Computed values

Compound; Symmetry; System; Method; Remark; Result
Ta2HfTe6; C2/m; freestanding sheet, 2 layers; rVV10; -; DOS near EF (about ±0.2 eV) 0.628 states/eV per atom
Ca2Pd2Cu; Immm; neutral Pd vacancy, 30-atom cell; r²SCAN; -; "mean outward displacement of first-shell atoms from the defect site 0.000 Å; displacement d_max of the most displaced host atom 0.034 Å"
W3NbS6Te2; Cm; neutral sulfur monovacancy (site 4 of 6), 24-atom cell; rVV10; -; DOS near EF (about ±0.4 eV) 0.406 states/eV per atom
Al2Ni4TiSc; Amm2; -; HSE; -; DOS near EF (about ±0.4 eV) 0.552 states/eV per atom
CoFe6Ge; P4/mmm; neutral iron antisite on the germanium site, 32-atom cell, from the pure elements; MACE-MPA-0 (machine-learned potential); -; formation energy E_f 0.15 eV
AlAg4Mg3; R-3m; neutral silver monovacancy (14-fold site), 32-atom cell; r²SCAN; -; "mean outward displacement of first-shell atoms from the defect site -0.031 Å; displacement d_max of the most displaced host atom 0.216 Å"
IrLi2I2Br4; C2/m; -; r²SCAN+D3(BJ); -; "calculated density 5.362 g cm⁻³; mean nearest-neighbour distance 2.553 Å; cell length a 6.614 Å; unit-cell edge length b 11.80 Å; unit cell dimension c 6.187 Å; conventional-cell β 90.84 degrees"
BaVS3; C2221; -; r²SCAN; -; "DOS near EF (about ±0.2 eV) 0.337 states/eV per atom; spin polarization around the Fermi energy 78.72 %; maximum site-projected spin moment 1.025 Bohr magnetons"
InSc2Y2N5; C2; -; OFR2; doubtful: it includes the strain energy of another functional's geometry; formation energy -1.62 eV per atom
ordered YAuSi0.25Ge0.75; Cm; -; r²SCAN; doubtful: the average over energy may be far from the value at the Fermi level itself, and can even change the other way; DOS near EF (about ±0.4 eV) 0.400 states/eV per atom
Cu2CoGeS4; I-42m; Al substituting for Ge, 1 in 4; HSE; "not the ground state; doubtful: it includes the strain energy of another functional's geometry"; substitution energy E_sub -1.20 eV
SrCsBr3(11-20) surface; R3c; 8.4 Å film; HSE; -; calculated Eg 5.36 eV
Ag5Zr; C2/m; copper incorporated on the silver sublattice (next to 12 Ag), 1 in 30; r²SCAN; -; substitution energy E_sub 0.43 eV
GaTi2C MAX phase; -; -; r²SCAN; -; DOS near EF (about ±0.4 eV) 0.355 states/eV per atom
RbBS2; R-3c; -; HISS+SOC; -; calculated Eg 4.38 eV
GaFrSSe; P-1; -; r²SCAN; -; volume per atom 34.3 Å³ per atom
MgZn3O4; Cmmm; Cd substituting for Zn (site 2 of 2), 1 in 12; r²SCAN; -; "cell length a 6.068 Å; unit-cell edge length b 8.579 Å; unit cell dimension c 3.041 Å; average bond length at the dopant site (6 nearest neighbors) 2.251 Å; change in cell volume per atom 2.489 %"
TiAgZn6; P4/mmm; Zr substituting for Ti, 1 in 4; HSE; -; DOS near EF (about ±0.4 eV) 0.278 states/eV per atom
GaAuSe2; P4_2/m; -; HSE; -; "calculated largest spacing between adjacent energy levels near the Fermi level 3.375 eV; calculated HOMO-LUMO gap 3.375 eV"
In2RhS4; Imma; neutral indium monovacancy (4-fold site), 28-atom cell; GGA-PBEsol; -; DOS near EF (about ±0.4 eV) 0.166 states/eV per atom
Mo2W3Nb(001) surface; Imma; 9.0 Å film; HSE; -; DOS near EF (about ±0.2 eV) 0.529 states/eV per atom
ordered HgS0.5Se0.5(110) surface; I-42d; 8.5 Å film; PBEsol+D3(BJ); doubtful: it includes the strain energy of another functional's geometry; surface formation energy 0.42 J/m^2
Pd2Pt3Fe4(001) surface; C2/m; 7.7 Å film; r²SCAN+rVV10; -; magnetic moment per atom 1.69 μB/atom
CdNaSbS3(001) surface; C2/c; 16.5 Å film; HISS; -; calculated Eg 3.19 eV